Simulation summary

Calculations on InAlPAs (P3m1) with SCAN yield an electron effective mass m* of 0.11 m0.

Calculations on monoclinic CBr<sub>4</sub> (at 2 GPa) with r2SCAN+rVV10 yield an electron effective mass m* of 1.89 m0.

With DFT-r2SCAN, we obtain for zinc-blende CdS (F-43m) (+3% uniaxial strain along [110]) an electron effective mass m* of 0.15 m0. In experiments on unstrained CdS (wurtzite, P63mc), the electron mass is 0.208 m_e.

With r2SCAN+rVV10, we obtain for CHN<sub>5</sub>O<sub>3</sub> (Cc) (-1.6% uniaxial strain along [001]) (remark: doubtful) an electron effective mass m* of 7.38 m0.

Calculations on COTe (R3m) with vdW-DF-cx yield an electron effective mass m* of 1.16 m0.

With DFT-r2SCAN, we obtain for LaYO<sub>3</sub> (P-6m2) (-0.8% biaxial strain in the (0001) plane) an electron effective mass m* of 0.55 m0.

With DFT-HSE06, we obtain for NaNbS<sub>2</sub> (P-6m2) (-3% biaxial strain in the (0001) plane) an electron effective mass m* of 0.45 m0.

With TASK, we obtain for SiCl<sub>4</sub> (I-43m) an electron effective mass m* of 3.62 m0.